{"formula": "monoclinic PtSe4Te", "sg": "No. 12", "case": "Se self-interstitial", "xc": "r2SCAN+rVV10 with HSE06 band edges", "remark": "further charges may be stable", "(0/2-) level relative to the valence band maximum [eV]": 0.10, "(0/2-) level's depth below the conduction band minimum [eV]": 0.32}
{"formula": "tetragonal H4K2Mg", "sg": "No. 139", "case": "substitutional Ba impurity at the K site", "xc": "r2SCAN with HSE06 band edges", "zero-phonon energy for hole capture at a centre of charge 0 [eV]": 4.06, "Franck-Condon shift d_FC for capture of a hole by a center of charge 0 [eV]": 0.45, "mean phonon energy ħω for hole capture at q = 0 [meV]": 91, "lower bound to the Huang-Rhys S factor for hole capture at a centre in charge state 0": 5.0, "classical hole capture barrier (q = 0) [eV]": 7.21, "peak emission energy E_em for hole capture at charge 0 (if radiative) [eV]": 3.61}
{"formula": "MgZn3F8", "sg": "Cm", "case": "(110) surface, ending in F over F and Mg, from the bulk band edges", "xc": "HSE06 hybrid DFT", "ionization potential [eV]": 9.52}
{"formula": "tetragonal Cu2GeMgTe4 (110)", "sg": "No. 121", "case": "MgGeTe2-terminated, with Te beneath, from the bulk band edges", "xc": "r2SCAN+rVV10", "ionization potential [eV]": 5.20}